First-principles data

## Cs2LiMnCl6 (I4/mmm)
r²SCAN+U results
volume: 26.9 Å³/atom